First-principles data

Task: estimate the BEEF-vdW result for Sc12AlSn3 [P4/mmm].
Answer: heat of formation -0.36 eV atom⁻¹

Q: What does PBEsol give for PdIn2 [I4/mcm]?
A: The heat of formation is -0.42 eV atom⁻¹.

Q: What does HSE06 give for CoIrNiSi6 [P3m1] (remark: doubtful: it includes the strain energy of another functional's geometry)?
A: The heat of formation is -0.44 eV atom⁻¹.

Q: What does HSE06 give for UV2 [P6/mmm]?
A: The heat of formation is 0.48 eV atom⁻¹.